DFT results

[binary-encounter-Bethe (BEB) theory on Hartree-Fock orbitals with an ωB97M-V threshold] gaseous GeHCl, name: chlorogermylene (remark: not checked against measurements): Maxwellian-averaged ionization rate coefficient at an electron temperature of 2 eV = 2.8e-16 m³/s, Maxwellian-averaged ionization rate coefficient at an electron temperature of 3 eV = 2.1e-15 m³/s, Maxwellian-averaged ionization rate coefficient at an electron temperature of 5 eV = 1.3e-14 m³/s, Maxwellian-averaged ionization rate coefficient at an electron temperature of 10 eV = 6e-14 m³/s